{"compound": "Bi1 Mo1 O5 Tl1", "space_group": "P-1, no. 2", "method": "r2SCAN", "mean atomic volume [Å³/atom]": 18.5}
{"compound": "TiRe3N6", "space_group": "P63/mcm", "method": "r2SCAN", "remark": "the magnetic order is undecided", "net magnetization [Bohr magnetons per atom]": 0.00}
{"compound": "Ag5 Fe4 Ga3 Se12", "space_group": "P1, no. 1", "method": "r2SCAN", "net magnetization [Bohr magnetons per atom]": 0.00}
{"compound": "(111)-oriented Cl1 I1 Pb1 surface", "space_group": "P4/nmm, no. 129", "method": "r²SCAN+rVV10", "surface energy σ [J m⁻²]": 0.28}
{"compound": "Mg1 Na2 Se4 Si1", "space_group": "C2, no. 5", "method": "r2SCAN", "mean atomic volume [Å³/atom]": 25.8}
{"compound": "Ge1 K1 S3 Y1", "space_group": "P2_1/m, no. 11", "method": "r²SCAN+rVV10", "volumetric mass density [g/cm^3]": 3.32, "energy relative to the most stable decomposition products [meV per atom]": 54, "cohesive energy per atom [eV per atom]": 4.63}
{"compound": "Lu1 Ru4 Sc1 W1 Zr1", "space_group": "R3m, no. 160", "method": "r2SCAN", "volumetric mass density [g/cm^3]": 11.33, "energy relative to the most stable decomposition products [meV per atom]": 30, "cohesive energy per atom [eV per atom]": 6.38, "DOS(EF) [per eV per atom]": 0.12}
{"compound": "(201)-oriented Cd1 Cu1 Te3 Zn1 surface", "space_group": "C2/m, no. 12", "method": "r²SCAN+rVV10", "surface energy σ [J m⁻²]": 0.29}
{"compound": "Li1 Mg1 Rh1 Sn1", "space_group": "F-43m, no. 216", "method": "r²SCAN+rVV10", "net magnetization [Bohr magnetons per atom]": 0.00}
{"compound": "(011)-oriented Cd8 Mg8 N1 P31 Sn16 surface", "space_group": "P1, no. 1", "method": "r2SCAN", "surface energy σ [J m⁻²]": 0.77}
{"compound": "Al1 Eu1", "space_group": "Pmmn, no. 59", "method": "r2SCAN", "formation energy E_f of the most favorable swap defect between two different elements [eV]": 1.30}
{"compound": "ZnV2O6", "space_group": "Pbcn", "system": "(010) surface", "method": "the study of adsorption in HSE06+D4 (starting from r²SCAN's structures)", "HSE06-D4 adsorption energy of OH [eV]": 2.04}
{"compound": "Fe1 Rh3 Zn2", "space_group": "P-3m1, no. 164", "method": "r2SCAN", "mean atomic volume [Å³/atom]": 13.3}
{"compound": "(031)-oriented Ir1 Pt6 Ru7 Sc13 Si1 surface", "space_group": "P1, no. 1", "method": "r2SCAN", "surface energy σ [J m⁻²]": 1.91}
{"compound": "Ca10 Sb2 Te7", "space_group": "I-4m2, no. 119", "method": "HSE06", "theoretical VBM–CBM gap [eV]": 1.18}
{"compound": "Zn2As2O7", "space_group": "C2/c", "method": "HSE06", "theoretical direct band gap [eV]": 4.17, "theoretical electronic band gap Eg with SOC included [eV]": 4.16}
{"compound": "Ga1 Zr3", "space_group": "Pm-3n, no. 223", "method": "r2SCAN", "mean atomic volume [Å³/atom]": 20.8}
{"compound": "Ti4V2C5", "space_group": "C2/m", "method": "r2SCAN", "net magnetization [Bohr magnetons per atom]": 0.00}
{"compound": "As2 Cu1 Li4 Na1", "space_group": "R3m, no. 160", "method": "HSE06", "theoretical VBM–CBM gap [eV]": 1.49}
{"compound": "Cl1 Cr1 S1", "space_group": "Pmmn, no. 59", "method": "HSE06", "theoretical VBM–CBM gap [eV]": 1.88}
{"compound": "Ba1 Ca8 Ga9 O42 Si6 Ta3", "space_group": "C2, no. 5", "method": "r²SCANh", "volumetric mass density [g/cm^3]": 4.76, "energy relative to the most stable decomposition products [meV per atom]": 7}
{"compound": "(001)-oriented Ge4 Sc5 surface", "space_group": "Pnma, no. 62", "method": "r2SCAN", "remark": "perhaps lowered by a distortion", "surface energy σ [J m⁻²]": 1.33}
{"compound": "(100)-oriented Pd16 Zn7 Zr6 surface", "space_group": "Fm-3m, no. 225", "method": "r2SCAN", "WF [eV]": 4.08}
{"compound": "Bi1 S2", "space_group": "Cmc2_1, no. 36", "method": "r²SCAN+rVV10", "E_exfol [meV Å⁻²]": 27.6, "exfoliation energy E_exf (dispersion term omitted) [meV Å⁻²]": 12.7}